DFT results

Co2Mo2TiSi3 [Cmcm]; PBE (remark: doubtful: the cell and its end members may not have kept one structure); formation energy referenced to the Cmcm phases of Ti3Co2Si3 and Mo3Co2Si3 -59.43 meV per atom